Formula & Space group & Case & Functional & Remark & Defect formation energy [eV] \\
\hline
trigonal CaAuAs & P31m, No. 157 & neutral Au vacancy (V_Au), 27-atom cell, from the pure elements & DFT (r2SCAN) & - & 0.38 \\
PbSn2Te3 & Immm & neutral Te vacancy (site 1 of 2), 30-atom cell, from the pure elements & rMS-RPBEl & doubtful: it includes the strain energy of another functional's geometry & 1.85 \\
MnCO3 & P2/c & neutral C vacancy, 40-atom cell, from the pure elements & DFT-PBEsol & not the ground state & 3.40 \\
trigonal GaBP₂ & P3m1, No. 156 & neutral antisite P on the Ga sublattice (P_Ga) (site 1 of 2), 32-atom cell, from the pure elements & MACE-MPA-0 (machine-learned potential) & - & 0.40 \\
triclinic NaAuPbTe₂ & P1̄, No. 2 & neutral Te vacancy (V_Te), 30-atom cell, from the pure elements & DFT-PBEsol & - & 1.58 \\
La2MnPt3As4 & P-4m2 & neutral La vacancy, 30-atom cell, from the pure elements & hybrid DFT (HSE06) & not the ground state; doubtful: it includes the strain energy of another functional's geometry & 3.80 \\
hexagonal Sc₅As₃ & P6₃/mcm, No. 193 & neutral As vacancy (V_As), 32-atom cell, As-rich & DFT (r2SCAN) & - & 4.60 \\
hexagonal PtZn₂Al & P6₃/mmc, No. 194 & neutral antisite Al on the Zn sublattice (Al_Zn), 32-atom cell, from the pure elements & DFT-PBEsol & - & -0.55 \\
tetragonal ordered Sr₀.₅Ca₀.₅O & P4/mmm, No. 123 & neutral Ca interstitial (Caᵢ), 32-atom cell, from the pure elements & hybrid DFT (HSE06) & doubtful: it includes the strain energy of another functional's geometry & 6.72 \\
orthorhombic InGa₂AlSb₄ & Amm2, No. 38 & neutral antisite Al on the Ga sublattice (Al_Ga), 32-atom cell, from the pure elements & r2SCAN+SOC & doubtful: it includes the strain energy of another functional's geometry & -0.10 \\
tetragonal Ti₄SnTe₈ & I4̄m2, No. 119 & neutral antisite Ti on the Te sublattice (Ti_Te) (3-fold site), 26-atom cell, from the pure elements & DFT-PBEsol & doubtful: this method may have relaxed the cell to another structure than the given one & 3.28 \\
monoclinic In₄Ga₂PAs₅ & Pm, No. 6 & neutral antisite As on the Ga sublattice (As_Ga) (site 1 of 2), 24-atom cell, from the pure elements & mBEEF & doubtful: it includes the strain energy of another functional's geometry & 1.99 \\